Relaxed structures from a DFT study of these cases:
- a 2-atom Re cluster on bare TiC(100)
- a single Re adatom on bare TiC(100)
- a 3-atom Re cluster on bare TiC(100)
- a 4-atom Re cluster on bare TiC(100)
- a 5-atom Re cluster on bare TiC(100)
- a 6-atom Re cluster on bare TiC(100)

They can include metastable forms and reference structures, such as a clean host or a free molecule. Learned potentials proposed many of the starting structures, and made any amorphous part.

A slab (C52Re5Ti52, net moment 1.4 μB), relaxed in PBEsol with the first 52 atoms held:
109
Lattice="11.0156 0 0 0 11.0156 0 0 0 25" pbc="T T F"
C 0 0 2
Ti 2.118 0.424 2
C 4.237 0.847 2
Ti 6.355 1.271 2
C 8.474 1.695 2
Ti 10.592 2.118 2
C 1.695 2.542 2
Ti 3.813 2.966 2
C 5.932 3.389 2
Ti 8.05 3.813 2
C 10.168 4.237 2
Ti 1.271 4.66 2
C 3.389 5.084 2
Ti 5.508 5.508 2
C 7.626 5.932 2
Ti 9.745 6.355 2
C 0.847 6.779 2
Ti 2.966 7.202 2
C 5.084 7.626 2
Ti 7.202 8.05 2
C 9.321 8.474 2
Ti 0.424 8.897 2
C 2.542 9.321 2
Ti 4.66 9.745 2
C 6.779 10.168 2
Ti 8.897 10.592 2
Ti 0 0 4.16
C 2.118 0.424 4.16
Ti 4.237 0.847 4.16
C 6.355 1.271 4.16
Ti 8.474 1.695 4.16
C 10.592 2.118 4.16
Ti 1.695 2.542 4.16
C 3.813 2.966 4.16
Ti 5.932 3.389 4.16
C 8.05 3.813 4.16
Ti 10.168 4.237 4.16
C 1.271 4.66 4.16
Ti 3.389 5.084 4.16
C 5.508 5.508 4.16
Ti 7.626 5.932 4.16
C 9.745 6.355 4.16
Ti 0.847 6.779 4.16
C 2.966 7.202 4.16
Ti 5.084 7.626 4.16
C 7.202 8.05 4.16
Ti 9.321 8.474 4.16
C 0.424 8.897 4.16
Ti 2.542 9.321 4.16
C 4.66 9.745 4.16
Ti 6.779 10.168 4.16
C 8.897 10.592 4.16
C 11.013 0.004 6.304
Ti 2.122 0.424 6.265
C 4.24 0.85 6.289
Ti 6.355 1.271 6.26
C 8.471 1.692 6.289
Ti 10.588 2.118 6.265
C 1.697 2.538 6.304
Ti 3.819 2.963 6.266
C 5.934 3.387 6.289
Ti 8.047 3.807 6.266
C 10.163 4.228 6.313
Ti 1.271 4.658 6.28
C 3.398 5.079 6.313
Ti 5.509 5.504 6.265
C 7.622 5.929 6.304
Ti 9.742 6.355 6.28
C 0.847 6.779 6.279
Ti 2.968 7.202 6.28
C 5.088 7.629 6.304
Ti 7.202 8.053 6.265
C 9.312 8.479 6.313
Ti 0.424 8.9 6.28
C 2.547 9.33 6.313
Ti 4.663 9.75 6.266
C 6.776 10.171 6.289
Ti 8.891 10.595 6.266
Ti 4.261 0.862 8.345
Ti 8.45 1.68 8.345
Ti 5.946 3.366 8.345
Ti 6.764 10.192 8.345
Ti 10.993 0.058 8.36
Ti 1.717 2.484 8.36
Ti 10.107 4.148 8.384
Ti 3.478 5.023 8.384
Ti 7.568 5.909 8.36
Ti 0.847 6.779 8.357
Ti 5.142 7.649 8.36
Ti 9.232 8.535 8.384
Ti 2.603 9.41 8.384
C 2.133 0.442 8.463
C 6.355 1.271 8.457
C 10.578 2.1 8.463
C 3.837 2.952 8.464
C 8.036 3.79 8.464
C 1.285 4.593 8.492
C 5.526 5.494 8.463
C 9.677 6.341 8.492
C 3.034 7.216 8.492
C 7.184 8.064 8.463
C 0.41 8.965 8.492
C 4.674 9.768 8.464
C 8.874 10.606 8.464
Re 1.191 5.065 10.365
Re 10.149 6.435 10.365
Re 2.561 7.123 10.365
Re 0.504 8.493 10.365
Re 0.847 6.779 12.122

A slab (C52Re6Ti52, net moment 1.8 μB), relaxed in r2SCAN+rVV10 with the first 52 atoms held:
110
Lattice="11.0156 0 0 0 11.0156 0 0 0 25" pbc="T T F"
C 0 0 2
Ti 2.118 0.424 2
C 4.237 0.847 2
Ti 6.355 1.271 2
C 8.474 1.695 2
Ti 10.592 2.118 2
C 1.695 2.542 2
Ti 3.813 2.966 2
C 5.932 3.389 2
Ti 8.05 3.813 2
C 10.168 4.237 2
Ti 1.271 4.66 2
C 3.389 5.084 2
Ti 5.508 5.508 2
C 7.626 5.932 2
Ti 9.745 6.355 2
C 0.847 6.779 2
Ti 2.966 7.202 2
C 5.084 7.626 2
Ti 7.202 8.05 2
C 9.321 8.474 2
Ti 0.424 8.897 2
C 2.542 9.321 2
Ti 4.66 9.745 2
C 6.779 10.168 2
Ti 8.897 10.592 2
Ti 0 0 4.16
C 2.118 0.424 4.16
Ti 4.237 0.847 4.16
C 6.355 1.271 4.16
Ti 8.474 1.695 4.16
C 10.592 2.118 4.16
Ti 1.695 2.542 4.16
C 3.813 2.966 4.16
Ti 5.932 3.389 4.16
C 8.05 3.813 4.16
Ti 10.168 4.237 4.16
C 1.271 4.66 4.16
Ti 3.389 5.084 4.16
C 5.508 5.508 4.16
Ti 7.626 5.932 4.16
C 9.745 6.355 4.16
Ti 0.847 6.779 4.16
C 2.966 7.202 4.16
Ti 5.084 7.626 4.16
C 7.202 8.05 4.16
Ti 9.321 8.474 4.16
C 0.424 8.897 4.16
Ti 2.542 9.321 4.16
C 4.66 9.745 4.16
Ti 6.779 10.168 4.16
C 8.897 10.592 4.16
Ti 2.116 0.42 6.289
C 4.24 0.855 6.332
Ti 6.357 1.27 6.285
C 8.474 1.689 6.318
Ti 10.582 2.11 6.276
C 1.693 2.531 6.329
Ti 3.819 2.962 6.292
Ti 8.047 3.811 6.293
C 10.159 4.225 6.332
Ti 1.265 4.648 6.3
C 3.409 5.077 6.271
Ti 5.507 5.505 6.288
Ti 9.743 6.358 6.299
C 0.831 6.791 6.272
Ti 2.977 7.221 6.279
C 5.101 7.635 6.328
Ti 7.2 8.05 6.294
Ti 0.419 8.899 6.282
C 2.538 9.338 6.326
Ti 4.671 9.754 6.272
C 6.779 10.173 6.316
Ti 8.897 10.591 6.289
C 11.014 11.004 6.342
C 5.934 3.391 6.353
C 7.622 5.93 6.363
C 9.322 8.474 6.353
Ti 3.385 5.089 8.324
Ti 0.851 6.769 8.322
Ti 10.992 0.033 8.417
Ti 4.264 0.809 8.397
Ti 8.466 1.668 8.389
Ti 1.634 2.475 8.404
Ti 6.006 3.336 8.432
Ti 10.131 4.14 8.412
Ti 7.62 5.929 8.431
C 2.991 7.244 8.361
Ti 5.14 7.716 8.426
Ti 9.251 8.53 8.432
Ti 2.594 9.403 8.419
Ti 6.785 10.194 8.386
C 2.112 0.429 8.51
C 6.366 1.27 8.513
C 10.584 2.088 8.506
C 8.053 3.784 8.512
C 1.272 4.661 8.45
C 7.205 8.071 8.515
C 4.673 9.778 8.504
C 8.886 10.589 8.503
C 3.799 2.941 8.641
C 9.719 6.33 8.633
C 5.528 5.505 8.735
C 0.411 8.905 8.749
Re 2.877 7.075 10.258
Re 1.538 5.06 10.38
Re 3.459 3.434 10.484
Re 4.696 5.449 10.535
Re 10.309 6.187 10.485
Re 0.666 8.117 10.532

A slab (C52Re6Ti52), relaxed in r2SCAN+rVV10 with the first 52 atoms held:
110
Lattice="11.0156 0 0 0 11.0156 0 0 0 25" pbc="T T F"
C 0 0 2
Ti 2.118 0.424 2
C 4.237 0.847 2
Ti 6.355 1.271 2
C 8.474 1.695 2
Ti 10.592 2.118 2
C 1.695 2.542 2
Ti 3.813 2.966 2
C 5.932 3.389 2
Ti 8.05 3.813 2
C 10.168 4.237 2
Ti 1.271 4.66 2
C 3.389 5.084 2
Ti 5.508 5.508 2
C 7.626 5.932 2
Ti 9.745 6.355 2
C 0.847 6.779 2
Ti 2.966 7.202 2
C 5.084 7.626 2
Ti 7.202 8.05 2
C 9.321 8.474 2
Ti 0.424 8.897 2
C 2.542 9.321 2
Ti 4.66 9.745 2
C 6.779 10.168 2
Ti 8.897 10.592 2
Ti 0 0 4.16
C 2.118 0.424 4.16
Ti 4.237 0.847 4.16
C 6.355 1.271 4.16
Ti 8.474 1.695 4.16
C 10.592 2.118 4.16
Ti 1.695 2.542 4.16
C 3.813 2.966 4.16
Ti 5.932 3.389 4.16
C 8.05 3.813 4.16
Ti 10.168 4.237 4.16
C 1.271 4.66 4.16
Ti 3.389 5.084 4.16
C 5.508 5.508 4.16
Ti 7.626 5.932 4.16
C 9.745 6.355 4.16
Ti 0.847 6.779 4.16
C 2.966 7.202 4.16
Ti 5.084 7.626 4.16
C 7.202 8.05 4.16
Ti 9.321 8.474 4.16
C 0.424 8.897 4.16
Ti 2.542 9.321 4.16
C 4.66 9.745 4.16
Ti 6.779 10.168 4.16
C 8.897 10.592 4.16
Ti 2.112 0.423 6.294
C 4.255 0.834 6.32
Ti 6.369 1.265 6.276
C 8.488 1.696 6.348
Ti 10.591 2.119 6.274
C 1.679 2.53 6.272
Ti 3.831 2.962 6.293
C 5.945 3.395 6.343
Ti 8.05 3.813 6.306
C 10.155 4.231 6.343
Ti 1.253 4.665 6.293
C 3.405 5.096 6.272
Ti 5.509 5.507 6.274
C 7.611 5.93 6.348
Ti 9.731 6.361 6.276
C 0.829 6.792 6.32
Ti 2.972 7.203 6.294
Ti 7.203 8.047 6.291
C 9.315 8.472 6.316
Ti 0.415 8.899 6.28
C 2.542 9.321 6.343
Ti 4.669 9.743 6.28
C 6.785 10.169 6.316
Ti 8.897 10.595 6.291
C 11.01 0.004 6.351
C 5.089 7.622 6.351
Ti 1.695 2.537 8.327
Ti 3.389 5.089 8.327
Ti 4.344 0.796 8.387
Ti 8.444 1.674 8.432
C 3.833 2.933 8.419
Ti 5.994 3.34 8.437
Ti 10.106 4.286 8.437
C 1.251 4.693 8.419
Ti 7.656 5.952 8.432
Ti 0.74 6.83 8.387
Ti 5.146 7.698 8.429
Ti 9.293 8.48 8.386
Ti 2.542 9.321 8.392
Ti 6.807 10.162 8.386
Ti 10.954 10.944 8.429
C 6.396 1.262 8.506
C 8.05 3.813 8.518
C 9.704 6.364 8.506
C 7.202 8.059 8.504
C 0.393 8.899 8.519
C 4.691 9.743 8.519
C 8.898 10.583 8.504
C 2.129 0.386 8.581
C 2.955 7.24 8.58
C 10.601 2.126 8.825
C 5.498 5.5 8.825
Re 3.44 3.006 10.318
Re 1.645 4.619 10.318
Re 2.258 0.858 10.458
Re 2.826 6.769 10.457
Re 0.457 2.382 10.579
Re 4.626 5.244 10.578

A slab (C52Re6Ti52, net moment 1.3 μB), relaxed in r2SCAN+rVV10 with the first 52 atoms held:
110
Lattice="11.0156 0 0 0 11.0156 0 0 0 25" pbc="T T F"
C 0 0 2
Ti 2.118 0.424 2
C 4.237 0.847 2
Ti 6.355 1.271 2
C 8.474 1.695 2
Ti 10.592 2.118 2
C 1.695 2.542 2
Ti 3.813 2.966 2
C 5.932 3.389 2
Ti 8.05 3.813 2
C 10.168 4.237 2
Ti 1.271 4.66 2
C 3.389 5.084 2
Ti 5.508 5.508 2
C 7.626 5.932 2
Ti 9.745 6.355 2
C 0.847 6.779 2
Ti 2.966 7.202 2
C 5.084 7.626 2
Ti 7.202 8.05 2
C 9.321 8.474 2
Ti 0.424 8.897 2
C 2.542 9.321 2
Ti 4.66 9.745 2
C 6.779 10.168 2
Ti 8.897 10.592 2
Ti 0 0 4.16
C 2.118 0.424 4.16
Ti 4.237 0.847 4.16
C 6.355 1.271 4.16
Ti 8.474 1.695 4.16
C 10.592 2.118 4.16
Ti 1.695 2.542 4.16
C 3.813 2.966 4.16
Ti 5.932 3.389 4.16
C 8.05 3.813 4.16
Ti 10.168 4.237 4.16
C 1.271 4.66 4.16
Ti 3.389 5.084 4.16
C 5.508 5.508 4.16
Ti 7.626 5.932 4.16
C 9.745 6.355 4.16
Ti 0.847 6.779 4.16
C 2.966 7.202 4.16
Ti 5.084 7.626 4.16
C 7.202 8.05 4.16
Ti 9.321 8.474 4.16
C 0.424 8.897 4.16
Ti 2.542 9.321 4.16
C 4.66 9.745 4.16
Ti 6.779 10.168 4.16
C 8.897 10.592 4.16
C 0.007 0 6.341
Ti 2.125 0.43 6.297
C 4.231 0.828 6.299
Ti 6.362 1.269 6.292
C 8.478 1.695 6.343
Ti 10.596 2.119 6.299
C 1.684 2.536 6.336
Ti 3.799 2.956 6.312
C 5.938 3.393 6.308
Ti 8.049 3.814 6.295
C 10.163 4.238 6.338
Ti 1.266 4.663 6.28
C 3.377 5.096 6.325
Ti 5.511 5.513 6.291
C 7.63 5.934 6.343
Ti 9.745 6.358 6.287
C 0.842 6.78 6.315
Ti 2.96 7.198 6.276
C 5.086 7.622 6.32
Ti 7.208 8.046 6.279
C 9.326 8.476 6.314
Ti 0.425 8.901 6.286
C 2.537 9.321 6.334
Ti 4.657 9.744 6.28
C 6.787 10.164 6.326
Ti 8.899 10.589 6.28
Ti 4.249 0.732 8.411
Ti 8.55 1.644 8.431
C 3.785 3.011 8.411
Ti 5.869 3.394 8.379
Ti 10.211 4.267 8.408
Ti 3.3 5.14 8.408
Ti 7.682 6.021 8.436
Ti 0.824 6.796 8.386
Ti 5.072 7.673 8.381
Ti 9.344 8.479 8.383
Ti 2.533 9.249 8.395
Ti 6.814 10.088 8.393
Ti 10.975 10.99 8.409
C 6.368 1.205 8.535
C 10.582 2.118 8.507
Ti 1.631 2.586 8.456
C 1.242 4.673 8.506
C 5.483 5.568 8.545
C 9.75 6.381 8.5
C 2.942 7.22 8.495
C 7.225 8.06 8.492
C 0.426 8.895 8.505
C 4.682 9.694 8.48
C 8.929 10.584 8.508
C 8.095 3.817 8.624
C 2.103 0.416 8.691
Re 2.742 0.843 10.45
Re 6.194 1.623 10.405
Re 4.02 2.84 10.367
Re 5.518 5.075 10.422
Re 7.555 3.71 10.477
Re 5.705 3.371 12.129

A slab (C52Re6Ti52), relaxed in RPBE with the first 52 atoms held:
110
Lattice="11.0156 0 0 0 11.0156 0 0 0 25" pbc="T T F"
C 0 0 2
Ti 2.118 0.424 2
C 4.237 0.847 2
Ti 6.355 1.271 2
C 8.474 1.695 2
Ti 10.592 2.118 2
C 1.695 2.542 2
Ti 3.813 2.966 2
C 5.932 3.389 2
Ti 8.05 3.813 2
C 10.168 4.237 2
Ti 1.271 4.66 2
C 3.389 5.084 2
Ti 5.508 5.508 2
C 7.626 5.932 2
Ti 9.745 6.355 2
C 0.847 6.779 2
Ti 2.966 7.202 2
C 5.084 7.626 2
Ti 7.202 8.05 2
C 9.321 8.474 2
Ti 0.424 8.897 2
C 2.542 9.321 2
Ti 4.66 9.745 2
C 6.779 10.168 2
Ti 8.897 10.592 2
Ti 0 0 4.16
C 2.118 0.424 4.16
Ti 4.237 0.847 4.16
C 6.355 1.271 4.16
Ti 8.474 1.695 4.16
C 10.592 2.118 4.16
Ti 1.695 2.542 4.16
C 3.813 2.966 4.16
Ti 5.932 3.389 4.16
C 8.05 3.813 4.16
Ti 10.168 4.237 4.16
C 1.271 4.66 4.16
Ti 3.389 5.084 4.16
C 5.508 5.508 4.16
Ti 7.626 5.932 4.16
C 9.745 6.355 4.16
Ti 0.847 6.779 4.16
C 2.966 7.202 4.16
Ti 5.084 7.626 4.16
C 7.202 8.05 4.16
Ti 9.321 8.474 4.16
C 0.424 8.897 4.16
Ti 2.542 9.321 4.16
C 4.66 9.745 4.16
Ti 6.779 10.168 4.16
C 8.897 10.592 4.16
Ti 2.116 0.42 6.316
Ti 6.357 1.269 6.31
C 8.474 1.689 6.343
Ti 10.584 2.111 6.303
Ti 3.818 2.964 6.32
Ti 8.047 3.813 6.319
Ti 1.266 4.651 6.334
C 3.408 5.078 6.307
Ti 5.506 5.505 6.309
Ti 9.744 6.357 6.329
C 0.833 6.791 6.308
Ti 2.974 7.217 6.315
Ti 7.2 8.048 6.32
Ti 0.42 8.898 6.301
Ti 4.67 9.754 6.298
C 6.778 10.172 6.34
Ti 8.898 10.591 6.315
C 4.24 0.854 6.357
C 1.694 2.532 6.357
C 5.934 3.393 6.381
C 10.159 4.228 6.36
C 7.622 5.93 6.388
C 5.099 7.633 6.358
C 9.323 8.474 6.381
C 2.536 9.335 6.356
C 11.014 11.004 6.367
Ti 4.262 0.81 8.447
Ti 8.467 1.668 8.436
Ti 3.389 5.083 8.396
Ti 0.842 6.771 8.394
C 2.991 7.246 8.436
Ti 6.784 10.192 8.434
Ti 10.991 0.032 8.469
Ti 1.635 2.477 8.457
Ti 6.005 3.333 8.484
Ti 10.131 4.142 8.464
C 1.272 4.659 8.524
Ti 7.62 5.928 8.485
Ti 5.138 7.714 8.479
Ti 9.249 8.529 8.484
Ti 2.591 9.401 8.472
C 2.111 0.429 8.578
C 6.367 1.268 8.579
C 10.582 2.086 8.572
C 8.054 3.782 8.579
C 7.206 8.072 8.581
C 4.673 9.777 8.575
C 8.884 10.592 8.568
C 3.807 2.934 8.724
C 9.713 6.337 8.711
C 5.538 5.501 8.846
C 0.405 8.915 8.862
Re 2.88 7.083 10.355
Re 1.526 5.04 10.48
Re 3.454 3.407 10.592
Re 10.286 6.171 10.591
Re 4.701 5.439 10.653
Re 0.654 8.117 10.653

A slab (C52Re6Ti52), relaxed in PBEsol with the first 52 atoms held:
110
Lattice="11.0156 0 0 0 11.0156 0 0 0 25" pbc="T T F"
C 0 0 2
Ti 2.118 0.424 2
C 4.237 0.847 2
Ti 6.355 1.271 2
C 8.474 1.695 2
Ti 10.592 2.118 2
C 1.695 2.542 2
Ti 3.813 2.966 2
C 5.932 3.389 2
Ti 8.05 3.813 2
C 10.168 4.237 2
Ti 1.271 4.66 2
C 3.389 5.084 2
Ti 5.508 5.508 2
C 7.626 5.932 2
Ti 9.745 6.355 2
C 0.847 6.779 2
Ti 2.966 7.202 2
C 5.084 7.626 2
Ti 7.202 8.05 2
C 9.321 8.474 2
Ti 0.424 8.897 2
C 2.542 9.321 2
Ti 4.66 9.745 2
C 6.779 10.168 2
Ti 8.897 10.592 2
Ti 0 0 4.16
C 2.118 0.424 4.16
Ti 4.237 0.847 4.16
C 6.355 1.271 4.16
Ti 8.474 1.695 4.16
C 10.592 2.118 4.16
Ti 1.695 2.542 4.16
C 3.813 2.966 4.16
Ti 5.932 3.389 4.16
C 8.05 3.813 4.16
Ti 10.168 4.237 4.16
C 1.271 4.66 4.16
Ti 3.389 5.084 4.16
C 5.508 5.508 4.16
Ti 7.626 5.932 4.16
C 9.745 6.355 4.16
Ti 0.847 6.779 4.16
C 2.966 7.202 4.16
Ti 5.084 7.626 4.16
C 7.202 8.05 4.16
Ti 9.321 8.474 4.16
C 0.424 8.897 4.16
Ti 2.542 9.321 4.16
C 4.66 9.745 4.16
Ti 6.779 10.168 4.16
C 8.897 10.592 4.16
C 3.407 5.079 6.243
C 0.834 6.79 6.243
Ti 2.115 0.42 6.27
C 4.24 0.853 6.305
Ti 6.358 1.269 6.267
C 8.473 1.688 6.293
Ti 10.582 2.11 6.259
C 1.692 2.529 6.303
Ti 3.818 2.962 6.281
C 5.936 3.391 6.326
Ti 8.046 3.811 6.273
C 10.158 4.225 6.305
Ti 1.264 4.647 6.278
Ti 5.507 5.506 6.279
C 7.622 5.93 6.334
Ti 9.743 6.357 6.287
Ti 2.975 7.219 6.254
C 5.101 7.636 6.303
Ti 7.201 8.05 6.273
C 9.321 8.476 6.325
Ti 0.42 8.899 6.273
C 2.539 9.338 6.302
Ti 4.672 9.756 6.255
C 6.779 10.172 6.29
Ti 8.898 10.591 6.27
C 11.014 11.006 6.315
Ti 8.466 1.669 8.347
Ti 3.38 5.09 8.286
Ti 0.852 6.763 8.283
C 2.994 7.249 8.323
Ti 6.785 10.191 8.344
Ti 10.992 0.031 8.376
Ti 4.261 0.811 8.358
Ti 1.633 2.479 8.365
Ti 6 3.337 8.39
Ti 10.132 4.143 8.371
C 1.269 4.655 8.41
Ti 7.621 5.93 8.391
Ti 5.136 7.714 8.382
Ti 9.255 8.525 8.39
Ti 2.594 9.399 8.377
C 2.111 0.429 8.478
C 6.366 1.269 8.475
C 10.581 2.085 8.466
C 8.053 3.783 8.478
C 7.205 8.071 8.479
C 4.674 9.778 8.468
C 8.886 10.59 8.466
C 3.802 2.942 8.576
C 9.72 6.334 8.567
C 5.524 5.504 8.683
C 0.414 8.902 8.694
Re 2.872 7.072 10.214
Re 1.534 5.053 10.331
Re 3.456 3.426 10.42
Re 10.303 6.18 10.421
Re 4.689 5.438 10.478
Re 0.656 8.107 10.475

A slab (C52Re6Ti52, net moment 0.4 μB), relaxed in RPBE with the first 52 atoms held:
110
Lattice="11.0156 0 0 0 11.0156 0 0 0 25" pbc="T T F"
C 0 0 2
Ti 2.118 0.424 2
C 4.237 0.847 2
Ti 6.355 1.271 2
C 8.474 1.695 2
Ti 10.592 2.118 2
C 1.695 2.542 2
Ti 3.813 2.966 2
C 5.932 3.389 2
Ti 8.05 3.813 2
C 10.168 4.237 2
Ti 1.271 4.66 2
C 3.389 5.084 2
Ti 5.508 5.508 2
C 7.626 5.932 2
Ti 9.745 6.355 2
C 0.847 6.779 2
Ti 2.966 7.202 2
C 5.084 7.626 2
Ti 7.202 8.05 2
C 9.321 8.474 2
Ti 0.424 8.897 2
C 2.542 9.321 2
Ti 4.66 9.745 2
C 6.779 10.168 2
Ti 8.897 10.592 2
Ti 0 0 4.16
C 2.118 0.424 4.16
Ti 4.237 0.847 4.16
C 6.355 1.271 4.16
Ti 8.474 1.695 4.16
C 10.592 2.118 4.16
Ti 1.695 2.542 4.16
C 3.813 2.966 4.16
Ti 5.932 3.389 4.16
C 8.05 3.813 4.16
Ti 10.168 4.237 4.16
C 1.271 4.66 4.16
Ti 3.389 5.084 4.16
C 5.508 5.508 4.16
Ti 7.626 5.932 4.16
C 9.745 6.355 4.16
Ti 0.847 6.779 4.16
C 2.966 7.202 4.16
Ti 5.084 7.626 4.16
C 7.202 8.05 4.16
Ti 9.321 8.474 4.16
C 0.424 8.897 4.16
Ti 2.542 9.321 4.16
C 4.66 9.745 4.16
Ti 6.779 10.168 4.16
C 8.897 10.592 4.16
Ti 2.117 0.431 6.321
C 4.232 0.829 6.343
Ti 6.364 1.27 6.321
Ti 10.596 2.119 6.326
Ti 3.798 2.958 6.345
C 5.937 3.392 6.341
Ti 8.049 3.815 6.324
Ti 1.268 4.66 6.31
Ti 5.51 5.51 6.322
Ti 9.744 6.358 6.313
C 0.843 6.781 6.34
Ti 2.961 7.198 6.303
C 5.086 7.622 6.348
Ti 7.208 8.046 6.306
C 9.326 8.476 6.339
Ti 0.426 8.9 6.312
Ti 4.658 9.743 6.308
Ti 8.898 10.589 6.307
C 0.007 0.001 6.366
C 8.476 1.696 6.37
C 1.684 2.538 6.356
C 10.164 4.238 6.363
C 3.379 5.094 6.356
C 7.63 5.934 6.371
C 2.538 9.321 6.36
C 6.789 10.164 6.351
Ti 5.878 3.394 8.445
Ti 0.827 6.795 8.436
Ti 5.076 7.67 8.433
Ti 9.344 8.479 8.433
Ti 2.535 9.252 8.448
Ti 6.815 10.092 8.444
Ti 4.241 0.734 8.464
Ti 8.547 1.647 8.485
Ti 1.631 2.592 8.519
C 3.79 2.994 8.482
Ti 10.211 4.268 8.454
Ti 3.306 5.138 8.466
Ti 7.679 6.017 8.491
C 4.683 9.699 8.543
Ti 10.975 10.991 8.46
C 6.353 1.2 8.602
C 10.574 2.124 8.576
C 1.242 4.682 8.572
C 5.482 5.565 8.622
C 9.752 6.384 8.569
C 2.945 7.22 8.564
C 7.224 8.06 8.559
C 0.426 8.897 8.576
C 8.93 10.581 8.576
C 8.097 3.822 8.693
C 2.111 0.404 8.756
Re 6.239 1.624 10.493
Re 4.005 2.797 10.454
Re 5.51 5.079 10.527
Re 2.503 0.935 10.56
Re 7.577 3.719 10.572
Re 5.692 3.367 12.25

A slab (C52Re6Ti52), relaxed in PBEsol with the first 52 atoms held:
110
Lattice="11.0156 0 0 0 11.0156 0 0 0 25" pbc="T T F"
C 0 0 2
Ti 2.118 0.424 2
C 4.237 0.847 2
Ti 6.355 1.271 2
C 8.474 1.695 2
Ti 10.592 2.118 2
C 1.695 2.542 2
Ti 3.813 2.966 2
C 5.932 3.389 2
Ti 8.05 3.813 2
C 10.168 4.237 2
Ti 1.271 4.66 2
C 3.389 5.084 2
Ti 5.508 5.508 2
C 7.626 5.932 2
Ti 9.745 6.355 2
C 0.847 6.779 2
Ti 2.966 7.202 2
C 5.084 7.626 2
Ti 7.202 8.05 2
C 9.321 8.474 2
Ti 0.424 8.897 2
C 2.542 9.321 2
Ti 4.66 9.745 2
C 6.779 10.168 2
Ti 8.897 10.592 2
Ti 0 0 4.16
C 2.118 0.424 4.16
Ti 4.237 0.847 4.16
C 6.355 1.271 4.16
Ti 8.474 1.695 4.16
C 10.592 2.118 4.16
Ti 1.695 2.542 4.16
C 3.813 2.966 4.16
Ti 5.932 3.389 4.16
C 8.05 3.813 4.16
Ti 10.168 4.237 4.16
C 1.271 4.66 4.16
Ti 3.389 5.084 4.16
C 5.508 5.508 4.16
Ti 7.626 5.932 4.16
C 9.745 6.355 4.16
Ti 0.847 6.779 4.16
C 2.966 7.202 4.16
Ti 5.084 7.626 4.16
C 7.202 8.05 4.16
Ti 9.321 8.474 4.16
C 0.424 8.897 4.16
Ti 2.542 9.321 4.16
C 4.66 9.745 4.16
Ti 6.779 10.168 4.16
C 8.897 10.592 4.16
C 0.005 0.001 6.314
Ti 2.117 0.431 6.284
C 4.234 0.827 6.284
Ti 6.364 1.268 6.268
C 8.478 1.694 6.315
Ti 10.597 2.119 6.278
C 1.682 2.54 6.301
Ti 3.797 2.96 6.284
C 5.936 3.392 6.277
Ti 8.05 3.815 6.279
C 10.165 4.238 6.31
Ti 1.267 4.661 6.264
C 3.378 5.096 6.3
Ti 5.51 5.513 6.272
C 7.631 5.935 6.317
Ti 9.744 6.359 6.268
C 0.842 6.782 6.29
Ti 2.96 7.2 6.259
C 5.086 7.623 6.296
Ti 7.208 8.046 6.262
C 9.326 8.476 6.289
Ti 0.425 8.899 6.268
C 2.538 9.319 6.308
Ti 4.659 9.741 6.261
C 6.789 10.162 6.299
Ti 8.899 10.588 6.263
Ti 5.872 3.388 8.339
Ti 0.827 6.794 8.345
Ti 5.077 7.668 8.347
Ti 9.342 8.479 8.343
Ti 4.246 0.732 8.364
Ti 8.546 1.649 8.39
Ti 1.635 2.594 8.419
C 3.785 3.008 8.368
Ti 10.21 4.267 8.363
Ti 3.308 5.138 8.37
Ti 7.675 6.013 8.395
Ti 2.537 9.255 8.356
C 4.685 9.698 8.447
Ti 6.815 10.094 8.354
Ti 10.977 10.993 8.368
C 6.354 1.198 8.472
C 10.573 2.126 8.476
C 1.241 4.685 8.465
C 5.479 5.566 8.492
C 9.751 6.383 8.466
C 2.946 7.221 8.459
C 7.224 8.059 8.455
C 0.425 8.898 8.468
C 8.93 10.581 8.47
C 2.114 0.411 8.596
C 8.094 3.818 8.553
Re 6.234 1.636 10.337
Re 4.022 2.8 10.306
Re 2.535 0.937 10.38
Re 7.558 3.718 10.407
Re 5.513 5.06 10.369
Re 5.699 3.356 12.068
